DFT results

## W2TiTa in Fm-3m, #225
TPSS results
density of states within about 0.4 eV of the Fermi level: 1.156 states/eV per atom

## VTaS4 in P21212
r2SCAN+SOC results
density of states within about 0.4 eV of the Fermi level: 0.655 states/eV per atom

## RuW3Ta4 in C2/m, #12
BLYP results
density of states within about 0.4 eV of the Fermi level: 0.518 states/eV per atom

## Cu4AlInS6 in Cm, -2% uniaxial strain along [001]
rev-vdW-DF2 results
density of states within about 0.4 eV of the Fermi level: 0.515 states/eV per atom

## Nb7Ta4 in P-1, #2, -1% biaxial strain in the (001) plane
GGA-PBEsol results
density of states within about 0.4 eV of the Fermi level: 1.383 states/eV per atom
energy relative to the unstrained cell: 2.021 meV/atom
mean in-plane stress, positive in tension: -1.803 GPa

## VAu2 in Cmcm
HLE17 results
density of states within about 0.4 eV of the Fermi level: 0.592 states/eV per atom
largest spin moment on one atom: 2.749 μB

## Co2Au2TeO6 in C2/m, #12, +1.5% biaxial strain in the (010) plane
GGA-PBEsol results
density of states within about 0.4 eV of the Fermi level: 0.583 states/eV per atom
spin polarisation near the Fermi level: -56.63 %
largest spin moment on one atom: 2.507 μB
energy relative to the unstrained cell: 4.022 meV/atom
mean in-plane stress, positive in tension: 3.300 GPa

## Sn6Mn5 in Immm, #71, on the lattice of Mn5Ga6
HSE03 results
density of states within about 0.4 eV of the Fermi level: 0.393 states/eV per atom
spin polarisation near the Fermi level: -39.58 %
largest spin moment on one atom: 3.130 μB

## HfZr3Co4Ni4In4 in P-43m
GGA-PBEsol results
density of states within about 0.4 eV of the Fermi level: 0.810 states/eV per atom
spin polarisation near the Fermi level: -9.82 %
largest spin moment on one atom: 0.617 μB

## Pd4Ni4Si3Ge in I4mm
HISS results
density of states within about 0.4 eV of the Fermi level: 0.108 states/eV per atom

## Ga2CuTe4 in Ama2, #40
LDA results
density of states within about 0.4 eV of the Fermi level: 0.377 states/eV per atom

## Mn8CrVHf6 in I4/mmm, #139
GGA-PBEsol results
remark: doubtful
density of states within about 0.4 eV of the Fermi level: 1.015 states/eV per atom
spin polarisation near the Fermi level: -30.12 %
shear modulus (Hill average): 68.35 GPa
Young's modulus (Hill average): 180.9 GPa
elastic constant C11: 253.3 GPa
elastic constant C12: 143.5 GPa

## HgSn4PbSe6 in P2/m, #10, +2% biaxial strain in the (010) plane
GGA-PBEsol results
density of states within about 0.4 eV of the Fermi level: 0.263 states/eV per atom
energy relative to the unstrained cell: 4.703 meV/atom
mean in-plane stress, positive in tension: 1.385 GPa

## Co2Ni9As in P4/mmm
MGGAC results
density of states within about 0.4 eV of the Fermi level: 0.819 states/eV per atom
spin polarisation near the Fermi level: -62.15 %
largest spin moment on one atom: 2.102 μB

## IrMo in Pnma, #62
WC results
density of states within about 0.4 eV of the Fermi level: 0.792 states/eV per atom

## FeAs3O7 in C222_1, #20
AM05 results
remark: not the ground state
density of states within about 0.4 eV of the Fermi level: 0.340 states/eV per atom
spin polarisation near the Fermi level: -13.44 %
largest spin moment on one atom: 1.518 μB